Computed values

Compound  System  Functional  Remark  Maxwellian electron-impact ionization rate coefficient at T$_e$ = 2 eV [m³/s]  Maxwellian electron-impact ionization rate coefficient at T$_e$ = 3 eV [m³/s]  Maxwellian electron-impact ionization rate coefficient at T$_e$ = 5 eV [m³/s]  Maxwellian electron-impact ionization rate coefficient at T$_e$ = 10 eV [m³/s]
gaseous RuH(PF3)3  name: hydridotris(trifluorophosphine)ruthenium  binary-encounter-Bethe (BEB) theory on G0W0 levels//ωB97X-D3(BJ)  not checked against measurements  4.4e-16  3.3e-15  2.2e-14  1.3e-13
gaseous BiF2  name: bismuth difluoride  binary-encounter-Bethe (BEB) theory on G0W0 levels//ωB97X-D3(BJ)  not checked against measurements  2e-16  1.4e-15  8.4e-15  4.3e-14